| formula | system | theory | remark | result |
|---|---|---|---|---|
| atomic nitrogen overlayer on the molybdenum (111) surface | surface cell area 1.2 nm² | optB88-vdW//rev-vdW-DF2 | the surface itself rearranges | mean formation energy per adsorbate (8.3 per nm², against N2(g)) -1.48 eV; mean formation energy per adsorbate (11.6 per nm², against N2(g)) -1.31 eV; mean formation energy per adsorbate (14.1 per nm², against N2(g)) -1.19 eV; mean formation energy per adsorbate (17.5 per nm², against N2(g)) -0.95 eV; mean formation energy per adsorbate (19.1 per nm², against N2(g)) -0.86 eV; mean formation energy per adsorbate (20.0 per nm², against N2(g)) -0.81 eV |
| adlayer of atomic Ti on Si/Ti-terminated C54-TiSi2(131) (axes a < b < c) | surface cell area 1.11 nm² | r²SCAN+rVV10//rev-vdW-DF2 | not checked against measurements; lies above a mixture of thinner and denser layers in rev-vdW-DF2; the program warned about an electronic state | mean formation energy per adsorbate (10.9 per nm², against Ti(s)) 0.12 eV; mean formation energy per adsorbate (12.7 per nm², against Ti(s)) 0.10 eV |
| Me-amd-covered Al/Rh-terminated RhAl(110) | 1.01 nm² cell, Me-amd: N,N'-dimethylacetamidinate | optB88-vdW//rev-vdW-DF2 | not checked against measurements; a forced packing, past saturation | mean formation energy per adsorbate (4.9 per nm², against CH4(g), NH3(g) and H2(g)) 4.25 eV |
| CoSi2(111)-Si surface carrying an atomic F adlayer | surface cell area 1.12 nm² | RPBE//rev-vdW-DF2 | not checked against measurements; the surface itself rearranges; may be far too high, as forms that rebuild the surface were set aside | mean formation energy per adsorbate (16.1 per nm², against F2(g)) -3.38 eV; mean formation energy per adsorbate (17.0 per nm², against F2(g)) -3.33 eV |
| Al3Ta(110)-Al surface carrying an atomic Ta adlayer | surface cell area 1.4 nm² | rev-vdW-DF2 | not checked against measurements; lies above a mixture of thinner and denser layers in rev-vdW-DF2 | mean formation energy per adsorbate (2.9 per nm², against Ta(s)) 1.21 eV; mean formation energy per adsorbate (4.3 per nm², against Ta(s)) 1.35 eV; mean formation energy per adsorbate (7.2 per nm², against Ta(s)) 1.07 eV; mean formation energy per adsorbate (8.6 per nm², against Ta(s)) 0.91 eV; mean formation energy per adsorbate (11.5 per nm², against Ta(s)) 0.91 eV; mean formation energy per adsorbate (12.9 per nm², against Ta(s)) 0.87 eV |
| surface-bound NH on the (0001) facet of ruthenium | surface cell area 1.02 nm² | rev-vdW-DF2 | a forced packing, past saturation | mean formation energy per adsorbate (16.7 per nm², against NH3(g) and H2(g)) 0.58 eV |
| atomic boron overlayer on the cobalt (0001) surface | surface cell area 0.85 nm² | r²SCAN+rVV10//rev-vdW-DF2 | not checked against measurements; its magnetic state may differ from rev-vdW-DF2's; may be far too high, as forms that rebuild the surface were set aside | mean formation energy per adsorbate (9.4 per nm², against BH3(g) and H2(g)) -1.07 eV |
| surface-bound SiF on the (211) facet of iridium | surface cell area 1.09 nm² | r²SCAN+rVV10//rev-vdW-DF2 | - | mean formation energy per adsorbate (11.0 per nm², against HF(g), SiH4(g) and H2(g)) -3.31 eV |
| layer of adsorbed CN on β-Mo2N(001) with mixed Mo/N termination | surface cell area 1.08 nm² | r²SCAN+rVV10//rev-vdW-DF2 | not checked against measurements; the surface itself rearranges; at best metastable in rev-vdW-DF2; a forced packing, past saturation | mean formation energy per adsorbate (14.8 per nm², against CH4(g), NH3(g) and H2(g)) 3.43 eV |
| an adlayer of C2H5 on Al-terminated γ-TiAl(110) | 1.37 nm² cell | RPBE//rev-vdW-DF2 | not checked against measurements; the surface itself rearranges; may be far too high, as forms that rebuild the surface were set aside | mean formation energy per adsorbate (8.8 per nm², against CH4(g) and H2(g)) 2.48 eV |
| atomic boron overlayer on the rhodium (211) surface | surface cell area 1.07 nm² | rev-vdW-DF2 | the surface itself rearranges | mean formation energy per adsorbate (23.4 per nm², against BH3(g) and H2(g)) -1.51 eV |
| adlayer of atomic N on N-terminated ε-TaN(10-11) | surface cell area 1.12 nm² | RPBE//rev-vdW-DF2 | not checked against measurements; the surface itself rearranges; at best metastable in rev-vdW-DF2; a forced packing, past saturation; may be far too high, as forms that rebuild the surface were set aside | mean formation energy per adsorbate (12.5 per nm², against N2(g)) 1.32 eV |
| an adlayer of NH2 on Ni(111) | 0.85 nm² cell | optB88-vdW//rev-vdW-DF2 | not checked against measurements; at best metastable in rev-vdW-DF2 | mean formation energy per adsorbate (14.2 per nm², against NH3(g) and H2(g)) 0.31 eV |
| atomic hydrogen overlayer on the copper (111) surface | surface cell area 0.9 nm² | rev-vdW-DF2 | - | mean formation energy per adsorbate (15.5 per nm², against H2(g)) -0.16 eV; mean formation energy per adsorbate (17.7 per nm², against H2(g)) -0.12 eV |
| an adlayer of ScCp on Sc/Si-terminated ScSi(010) (axes c < a < b) | 1.16 nm² cell | optB88-vdW//rev-vdW-DF2 | not checked against measurements | mean formation energy per adsorbate (0.9 per nm², against Sc(s), CH4(g) and H2(g)) 4.44 eV; mean formation energy per adsorbate (3.4 per nm², against Sc(s), CH4(g) and H2(g)) 3.70 eV; mean formation energy per adsorbate (4.3 per nm², against Sc(s), CH4(g) and H2(g)) 3.73 eV |
| an adlayer of atomic Br on Si-terminated ZrSi2(021) (axes c < a < b) | 0.92 nm² cell | RPBE//rev-vdW-DF2 | not checked against measurements | mean formation energy per adsorbate (1.1 per nm², against Br2(g)) -1.81 eV; mean formation energy per adsorbate (2.2 per nm², against Br2(g)) -1.78 eV; mean formation energy per adsorbate (3.3 per nm², against Br2(g)) -1.72 eV; mean formation energy per adsorbate (4.4 per nm², against Br2(g)) -1.63 eV; mean formation energy per adsorbate (5.5 per nm², against Br2(g)) -1.50 eV; mean formation energy per adsorbate (6.6 per nm², against Br2(g)) -1.41 eV |
| overlayer of NH2 on Si-terminated MnP-type RhSi(011) (axes b < a < c) | surface cell area 1.58 nm² | RPBE//rev-vdW-DF2 | not checked against measurements; the surface itself rearranges; at best metastable in rev-vdW-DF2; may be far too high, as forms that rebuild the surface were set aside | mean formation energy per adsorbate (15.2 per nm², against NH3(g) and H2(g)) 0.61 eV |
| an adlayer of CH3O on Al-terminated θ-CuAl2(001) | 1.46 nm² cell | r²SCAN+rVV10//rev-vdW-DF2 | not checked against measurements; the surface itself rearranges | mean formation energy per adsorbate (5.5 per nm², against CH4(g), H2O(g) and H2(g)) -0.40 eV; mean formation energy per adsorbate (8.2 per nm², against CH4(g), H2O(g) and H2(g)) -0.37 eV |
| adlayer of Cp on Ru/Si-terminated CsCl-type RuSi(110) | surface cell area 0.97 nm² | RPBE//rev-vdW-DF2 | not checked against measurements | mean formation energy per adsorbate (1.0 per nm², against CH4(g) and H2(g)) 6.88 eV; mean formation energy per adsorbate (2.1 per nm², against CH4(g) and H2(g)) 6.93 eV; mean formation energy per adsorbate (3.1 per nm², against CH4(g) and H2(g)) 7.13 eV; mean formation energy per adsorbate (4.1 per nm², against CH4(g) and H2(g)) 7.38 eV |
| CHC adsorbate layer on the mixed Ni–Si termination of NiSi(010) (axis convention b < a < c) | surface cell area 1.16 nm² | rev-vdW-DF2 | not checked against measurements; the surface itself rearranges; at best metastable in rev-vdW-DF2; may be far too high, as forms that rebuild the surface were set aside | mean formation energy per adsorbate (12.1 per nm², against CH4(g) and H2(g)) 4.05 eV |
| IrAl(110) slab with Al/Ir termination and a CH3CH(CH2)CH3 adsorbate layer | surface cell area 1.02 nm² | rev-vdW-DF2 | not checked against measurements | mean formation energy per adsorbate (1.0 per nm², against CH4(g) and H2(g)) 2.08 eV; mean formation energy per adsorbate (2.0 per nm², against CH4(g) and H2(g)) 2.00 eV; mean formation energy per adsorbate (2.9 per nm², against CH4(g) and H2(g)) 2.00 eV; mean formation energy per adsorbate (3.9 per nm², against CH4(g) and H2(g)) 1.97 eV; mean formation energy per adsorbate (4.9 per nm², against CH4(g) and H2(g)) 2.28 eV; mean formation energy per adsorbate (5.9 per nm², against CH4(g) and H2(g)) 2.77 eV |
| SiF adlayer on the Ni-terminated δ-Ni2Si(100) surface (lattice parameters b < a < c) | surface cell area 1.05 nm² | rev-vdW-DF2 | not checked against measurements | mean formation energy per adsorbate (1.0 per nm², against HF(g), SiH4(g) and H2(g)) -1.98 eV; mean formation energy per adsorbate (3.8 per nm², against HF(g), SiH4(g) and H2(g)) -2.12 eV; mean formation energy per adsorbate (5.7 per nm², against HF(g), SiH4(g) and H2(g)) -2.12 eV; mean formation energy per adsorbate (7.6 per nm², against HF(g), SiH4(g) and H2(g)) -2.13 eV; mean formation energy per adsorbate (9.6 per nm², against HF(g), SiH4(g) and H2(g)) -2.00 eV; mean formation energy per adsorbate (11.5 per nm², against HF(g), SiH4(g) and H2(g)) -1.80 eV |
| SiF adlayer on the Si-terminated NiSi2(111) surface | surface cell area 1.15 nm² | rev-vdW-DF2 | not checked against measurements | mean formation energy per adsorbate (0.9 per nm², against HF(g), SiH4(g) and H2(g)) -1.03 eV; mean formation energy per adsorbate (5.2 per nm², against HF(g), SiH4(g) and H2(g)) -1.51 eV; mean formation energy per adsorbate (7.8 per nm², against HF(g), SiH4(g) and H2(g)) -1.31 eV; mean formation energy per adsorbate (10.4 per nm², against HF(g), SiH4(g) and H2(g)) -1.23 eV; mean formation energy per adsorbate (12.2 per nm², against HF(g), SiH4(g) and H2(g)) -1.06 eV |
| SiH3 on Si-terminated t-MoSi2(112) | surface cell area 1.24 nm² | r²SCAN+rVV10//rev-vdW-DF2 | not checked against measurements | mean formation energy per adsorbate (7.3 per nm², against SiH4(g) and H2(g)) -0.46 eV; mean formation energy per adsorbate (9.7 per nm², against SiH4(g) and H2(g)) -0.22 eV |